Simulation summary

We ran PBE0-D3(BJ)//ωB97X-D3(BJ) on the gas-phase dissociative ionization e⁻ + SF3Br → SF2Br + F⁺ + 2 e⁻ (remark: not checked against measurements) and found that its 0 K thermochemical limit for the reaction is 21.00 eV.
When the reaction H* + H* → H2(g) (recombinative desorption) at the two atoms of one dimer (Si-H and Si-H) on H-covered Si(001)-2×1, with one Sb atom just under the site (2.36 nm² cell) is calculated with transition-state theory on RPBE//r2SCAN+rVV10 (remark: r2SCAN+rVV10 missed its lab check on barriers; its electronic state is in doubt), the log₁₀ of the first-order rate constant for barrier crossing at 400 °C, in s⁻¹ is -1.1, the log₁₀ of the first-order rate constant for barrier crossing at 600 °C, in s⁻¹ is 2.4, the log₁₀ of the first-order rate constant for barrier crossing at 800 °C, in s⁻¹ is 4.5 and the log₁₀ of the first-order rate constant for barrier crossing at 1000 °C, in s⁻¹ is 6.0.
We ran r2SCAN + Boltzmann transport with a constant relaxation time on NiSc3Si3 (C2/m) (r2SCAN-relaxed structure, b < a < c) (remark: this method missed its lab check on Hall coefficients for a constant mean free path) and found that its ordinary ⟨R_H⟩ (295 K, B → 0, orientation average) is 3.99 ×10⁻¹⁰ m³/C.
When Ruddlesden-Popper Sr3Ti2O7 with 2 Al for Ti and 1 O vacancy in 2 formula units (lowest arrangement found, stress-free, space group Cmmm, the ideal Ruddlesden-Popper cell's axes a ≤ b) is calculated with PBEsol (remark: the same calculation in r2SCAN+rVV10 missed its lab check), the ω_soft (E ∥ a) is 174 cm^-1, the soft-mode frequency along the b axis is 174 cm^-1, the soft phonon frequency for polarization along c is 193 cm^-1, the fraction of the a-axis ionic permittivity due to the soft mode is 0.12, the soft-mode share of the b-axis lattice permittivity is 0.12 and the ratio of the soft-mode dielectric strength to the ionic permittivity along c is 0.41.
When the reaction Si-N + HCl → Si-Cl + H-N of one molecule with one Si-N bond in Si3N4 (amorphous) (FS of the reaction at a single 1.77 Å bond chosen for low E_TS, 4 N around the attacked Si and 3 Si around the leaving N, its other bonds at 108° and 123° to this one) is calculated with r2SCAN+rVV10 (remark: a learned potential made the glass; the molecule splits at another bond first; the attacked bond doesn't fully break), the internuclear distance r between the attacked silicon and the leaving nitrogen is 1.91 angstrom, the separation between the Si under attack and the incoming molecule's Cl is 2.62 angstrom, the distance d(Cl–H) between the molecule's Cl and the H being transferred is 2.24 angstrom and the interatomic distance between the departing N and the migrating H is 1.04 angstrom.
We ran CCSD(T)//ωB97X-D3(BJ) on the gas-phase dissociative electron attachment e⁻ + CuMe2 → CuMe⁻ + CH3 (remark: not checked against measurements) and found that its 0 K thermochemical limit for the reaction is 0.71 eV.
We ran HSE06 on the Ir_i defect in diamond cubic Si (ground-state configuration in each charge state) (remark: the spin is unsure) and found that its lowest principal value of the elastic dipole tensor for q = +1, E_F = E_VBM (positive = expansive) is 3.7 eV, its intermediate principal double-force moment of the defect (elastic dipole, positive = expansive), charge +1, Fermi level at the top of the valence band is 6.9 eV and its largest principal value of the elastic dipole tensor in charge state +1 with the Fermi level at the VBM (positive for lattice expansion) is 14.4 eV.
We ran ωB97M-V//r2SCAN+rVV10 on a full inhibitor layer of acetic acid (bound by AcOH + OH* → C2H3O2* + H2O) on W native oxide, modeled as a-WO3 with 4.1 OH/nm² (1.46 nm² periodic slab, molecular surface concentration 3.4 nm⁻²) (remark: r2SCAN+rVV10 missed its lab check on layers' densities and losses; another form might fill its gaps; one patch of a glass that a learned potential made) and found that its total reaction energy of the layer divided by its number of molecules is 0.06 eV and its reaction energy for returning the most weakly bound molecule to the layer is 0.24 eV.